DFT results

Formula	Symmetry	System	Theory	Remark	Result	observed
Ag7 Ga6 Te13	#20	-	r²SCAN	-	adsorption energy of COOH by r2SCAN -0.54 eV	-
Ge1 Ni1 P1	#14	-	r²SCAN	-	net moment 0.0 μB per atom	-
ordered Ba0.5Ca0.5SiN2	#14	-	r2SCAN+rVV10	-	density 4.35 g/cm³; energy above competing phases 43 meV/atom; cohesive energy 5.59 eV/atom	-
Mo1 O2	#87	-	r2SCAN+U	-	net moment 0.7 μB per atom	-
ordered ZnIn2Se3.75S0.25	#1	-	r²SCAN	-	shear modulus 19 GPa; Young's modulus 49 GPa	-
BaSrC3	P-1	-	r²SCAN	-	energy of formation -0.1 eV per atom	-
ReBr4	C2/m	-	HSE06	-	computed least direct gap 1.77 eV; computed band gap with spin-orbit coupling 1.46 eV	-
B8 Pb2 Sc3 Ta2	#166	-	r²SCAN	-	shear modulus 105 GPa; Young's modulus 250 GPa	-
C1 N2 Ta6(2-1-11) surface	#149	-	PBEsol	-	surface energy 2.8 J/m²	-
RuAl6	Cmcm	-	r²SCAN	-	volume 15 Å³ per atom	-
S2 Sc5 Se6(01-12) surface	#166	-	r²SCAN	-	adsorption energy of whole H2O in r2SCAN -0.96 eV	-
ordered Hf0.5Ti0.5O2	#13	-	r²SCAN	-	electronic permittivity by r2SCAN 5.39	-
Ag3GeO4	P-43n	-	r²SCAN	-	largest atomic moment 0.16 μB; magnetisation 0.11 T; size of the spin polarisation at Fermi level 80 %; lead of parallel spins over the best other order 11 meV per magnetic atom	-
ordered Ga0.75Al0.25N	#11	-	HSEsol	-	energy of formation -0.8 eV per atom	-
ordered PtAs0.5P1.5	#4	-	r²SCAN	-	net moment 0.0 μB per atom	-
Bi2 Ga3 La3 O12	#142	-	r²SCAN	-	density 6.96 g/cm³; energy above competing phases 117 meV/atom; cohesive energy 5.38 eV/atom	-
Ru2 Sn1 Zn1(110) surface	#225	-	r2SCAN+rVV10	-	surface energy 2.0 J/m²	-
Hg1 Mg30 Se31 Zn1	#8	-	derived from HSE06, and from the study of doping limits (r2SCAN+rVV10, against HSE06's band edges)	-	span between the two doping limits 0.42 eV	-
B2 S4 W1(10-13) surface	#187	-	r2SCAN+rVV10	may be polar	surface energy 1.2 J/m²	-
Ru2 Sc1 Y1	#225	-	r²SCAN	-	density 7.82 g/cm³; energy above competing phases 44 meV/atom; cohesive energy 5.58 eV/atom; states at Fermi level 0.64 per eV per atom	-
Ba1 Cl1 Cu1 Se1	#129	-	r²SCAN	-	bulk modulus 44 GPa	-
Au1 Bi7 Cl48 K24	#2	-	HSEsol	-	computed band gap 2.0 eV	-
Ni1 Ta1(021) surface	#63	spin-restricted	r²SCAN	-	surface energy 2.7 J/m²	-
Ni1 Pt6 Zn2	#139	-	r²SCAN	-	bulk modulus 230 GPa	-
CuPd(HCO3)(NO3)3	#2	-	r2SCAN+U+rVV10	-	computed least direct gap 1.33 eV	-
Al3 Ga1 Mn1 Rh2(01-15) surface	#160	-	r²SCAN	on the second side of (01−15), next to Rh	barrier to splitting adsorbed H2 in r2SCAN 0.07 eV; transition-state energy for splitting H2 in r2SCAN -0.38 eV	-
Al1 Fe1 Li2 O4(111) surface	#10	-	r2SCAN+U	-	surface energy 0.9 J/m²	-
Ba1 La1 Os2 S1 Sn1 Zr3(001) surface	#139	-	r²SCAN	-	surface energy 0.4 J/m²	-
Na2HgF4	Fd-3m	-	r2SCAN+rVV10	-	energy of formation -2.4 eV per atom	-
In2 N4 Sn1 Zn1	#121	-	HSE06	-	energy of formation 0.1 eV per atom	-
NaAgSiS3	C2221	-	r2SCAN+rVV10	-	net moment 0.0 μB per atom	-
S2 Zr1	#12	-	r2SCAN+rVV10	-	density 3.54 g/cm³; energy above competing phases 29 meV/atom; cohesive energy 5.81 eV/atom	S2 Zr1 (C6 (CdI2 type), P-3m1): density 3.87 g/cm³ (298 K); S2 Zr1 (P-3m1): cohesive energy 5.98 eV per atom (heats of formation)